Simulation summary

crystal; space group; case; method; remark; result
Si2N2O; Cmc21; -; GAM; -; "theoretical largest Eg near the Fermi energy 5.089 eV; theoretical electronic gap between occupied and empty levels 5.089 eV"
Cs3 Mn1 O3; P1, #1; -; DFT-HSE06; -; "theoretical largest Eg near the Fermi energy 3.001 eV; theoretical electronic gap between occupied and empty levels 3.001 eV; maximum local spin moment 3.294 μ_B"
Cd1 Te6 Zn5; R3, #146; aluminum substitutional on zinc (Al_Zn) (site 3 of 3), site fraction 1/20; r2SCAN+D3(BJ); -; "theoretical largest Eg near the Fermi energy 1.634 eV; theoretical electronic gap between occupied and empty levels 0.000 eV"
O3 Pb1 Zr1; P2_1/c, #14; neutral oxygen self-interstitial (O_i), simulation box of 40 atoms; DFT-HSE06; -; "theoretical largest Eg near the Fermi energy 2.798 eV; theoretical electronic gap between occupied and empty levels 2.798 eV"
SnGeO4; Cmmm; S substituting for O (next to 2 Ge and 1 Sn), 1 in 16; DFT-HSE06; -; "theoretical largest Eg near the Fermi energy 1.711 eV; theoretical electronic gap between occupied and empty levels 1.711 eV"
Ge7 S1 Se2 Te4; Cm, #8; neutral missing germanium atom (V_Ge) (site 4 of 7), simulation box of 42 atoms; DFT-HSE06; -; "theoretical largest Eg near the Fermi energy 0.580 eV; theoretical electronic gap between occupied and empty levels 0.000 eV"
As1 In2 P1; P3m1, #156; neutral missing arsenic atom (V_As) (site 3 of 4), simulation box of 48 atoms; DFT-HSE06; doubtful; "theoretical largest Eg near the Fermi energy 0.261 eV; net μ_spin per cell 1 μ_B"
Al4 As7 Ga3; R3, #146; -; AM05; -; "theoretical largest Eg near the Fermi energy 1.321 eV; theoretical electronic gap between occupied and empty levels 1.321 eV"
InGaSeTe; -; Bi substituting for Se in a sheet, 1 in 9; DFT-PBEsol; -; "theoretical largest Eg near the Fermi energy 0.641 eV; theoretical electronic gap between occupied and empty levels 0.000 eV"
LiAlSi2O6; C222; neutral O vacancy (2-fold site), 40-atom cell; DFT-r2SCAN; -; "theoretical largest Eg near the Fermi energy 5.285 eV; theoretical electronic gap between occupied and empty levels 5.285 eV"
Se3 Tl2 Zr1; P2_1/m, #11; neutral missing selenium atom (V_Se) (3-fold site), simulation box of 24 atoms; DFT-PBEsol; -; "theoretical largest Eg near the Fermi energy 0.648 eV; theoretical electronic gap between occupied and empty levels 0.028 eV"
Al1 Nb1 O5 Sr1; C2/c, #15; neutral missing aluminum atom (V_Al), simulation box of 32 atoms; DFT-HSE06; -; "theoretical largest Eg near the Fermi energy 1.445 eV; theoretical electronic gap between occupied and empty levels 1.315 eV; net μ_spin per cell 1 μ_B; maximum local spin moment 0.798 μ_B"
B2 Ga3 P5; R3m, #160; -; r2SCAN+rVV10; -; "theoretical largest Eg near the Fermi energy 0.773 eV; theoretical electronic gap between occupied and empty levels 0.773 eV"
Ga1 Li1 O4 Zn2; I-42m, #121; aluminum substitutional on zinc (Al_Zn), site fraction 1/8; DFT-PBEsol; -; "theoretical largest Eg near the Fermi energy 1.766 eV; theoretical electronic gap between occupied and empty levels 0.000 eV"
Cd2 Hg2 Se1 Te3; P-4m2, #115; -; DFT-HSE06; -; "theoretical largest Eg near the Fermi energy 0.501 eV; theoretical electronic gap between occupied and empty levels 0.501 eV"
C1 Hg1 N2; P2_1/c, #14; arsenic substitutional on carbon (As_C), site fraction 1/8; DFT (LDA); -; "theoretical largest Eg near the Fermi energy 1.326 eV; theoretical electronic gap between occupied and empty levels 0.096 eV"